DFT results

* Ni4Al, (001)-oriented film, roughly 7 angstroms thick: DFT-HSE06 computed electronic band gap 0.00 eV
* trigonal Mn2CoO6 [P-31m]: DFT-r2SCAN computed electronic band gap 0.62 eV
* MgGa2, (0001) film, about 10 Å thick: DFT (LDA) electron work function 4.56 eV
* cubic SrCa3Pt [Pm-3m], substitutional Ag impurity at the Pt site, 25% Ag doping: v2-sregTM D(E) averaged from about 0.4 eV below to about 0.4 eV above E_F 0.760 states/eV per atom